Task: estimate the DD-r2SCAN result for a vacancy of O in wurtzite ZnO [P63mc] (in its lowest form at each charge) (remark: not checked against measurements).
Answer: lowest eigenvalue of the elastic dipole tensor in charge state 0 (positive for lattice expansion) -8.5 eV, intermediate eigenvalue of the elastic dipole tensor in charge state 0 (positive for lattice expansion) -8.5 eV and P_1 in the 0 charge state (elastic dipole principal values ordered P_1 ≥ P_2 ≥ P_3, positive for dilatation of the crystal) -8.0 eV

Task: estimate the HSE06 result for Ga on Si's site next to interstitial Co in diamond cubic Si [Fd-3m] (in its lowest form at each charge).
Answer: lowest eigenvalue of the elastic dipole tensor in charge state 0 (positive for lattice expansion) 3.8 eV, intermediate eigenvalue of the elastic dipole tensor in charge state 0 (positive for lattice expansion) 3.8 eV and P_1 in the 0 charge state (elastic dipole principal values ordered P_1 ≥ P_2 ≥ P_3, positive for dilatation of the crystal) 5.0 eV

Q: What does DD-r2SCAN give for F on O's site next to Sn on Hf's site in monoclinic HfO2 [P21/c] (in its lowest form at each charge) (remark: not checked against measurements)?
A: The lowest eigenvalue of the elastic dipole tensor in charge state -1, with the Fermi level at the VBM (positive for lattice expansion) is 13.7 eV, the elastic dipole P_mid (intermediate eigenvalue, positive for outward expansion of the crystal), charge -1, E_F = VBM is 18.5 eV and the highest principal component of the elastic dipole tensor, P_max (charge state -1, Fermi level at the valence band maximum, positive for expansion of the host) is 23.7 eV.

Task: estimate the HSE06 result for a cobalt-for-zirconium substitution in monoclinic O₂Zr (in its lowest form at each charge) (remark: the supercell may bias an open shell's anisotropy; not checked against measurements).
Answer: lowest eigenvalue of the elastic dipole tensor in charge state 0 (positive for lattice expansion) -7.2 eV, intermediate eigenvalue of the elastic dipole tensor in charge state 0 (positive for lattice expansion) -3.5 eV and P_1 in the 0 charge state (elastic dipole principal values ordered P_1 ≥ P_2 ≥ P_3, positive for dilatation of the crystal) 1.7 eV

Task: estimate the HSE06 result for an arsenic–indium divacancy (Vac(As)–Vac(In)) in CuAu-I ordered As₂GaIn [P4̄m2] (an ordered alloy, in its lowest form at each charge) (remark: not checked against measurements).
Answer: lowest eigenvalue of the elastic dipole tensor in charge state 0 (positive for lattice expansion) -6.6 eV, intermediate eigenvalue of the elastic dipole tensor in charge state 0 (positive for lattice expansion) -1.5 eV and P_1 in the 0 charge state (elastic dipole principal values ordered P_1 ≥ P_2 ≥ P_3, positive for dilatation of the crystal) 1.1 eV

Task: estimate the r²SCAN result for the boron-vacancy pair (B(Si)–Vac(Si)) in MnP-type NiSi (in the lowest form on its migration path) (remark: a rival form or path lies close; not checked against measurements).
Answer: algebraically smallest eigenvalue of P_ij, the elastic dipole tensor (positive if the crystal expands) -18.4 eV, intermediate eigenvalue of the elastic dipole tensor (positive for lattice expansion) -13.2 eV and elastic dipole tensor, max. principal value (> 0 for expansion) -6.1 eV

Q: What does HSE06 give for the oxygen self-interstitial in cubic O₃Y₂ (in its lowest form at each charge) (remark: the supercell may bias an open shell's anisotropy; not checked against measurements)?
A: The lowest eigenvalue of the elastic dipole tensor in charge state +1, with the Fermi level at the VBM (positive for lattice expansion) is 4.3 eV, the elastic dipole P_mid (intermediate eigenvalue, positive for outward expansion of the crystal), charge +1, E_F = VBM is 7.9 eV and the highest principal component of the elastic dipole tensor, P_max (charge state +1, Fermi level at the valence band maximum, positive for expansion of the host) is 13.1 eV.

Q: What does r²SCAN give for a hafnium-for-indium substitution in GaInO₄Zn [P2/m] (with its cations ordered, in its lowest form at each charge) (remark: not checked against measurements)?
A: The lowest eigenvalue of the elastic dipole tensor in charge state +1, with the Fermi level at the VBM (positive for lattice expansion) is -2.7 eV, the elastic dipole P_mid (intermediate eigenvalue, positive for outward expansion of the crystal), charge +1, E_F = VBM is -0.1 eV and the highest principal component of the elastic dipole tensor, P_max (charge state +1, Fermi level at the valence band maximum, positive for expansion of the host) is 3.1 eV.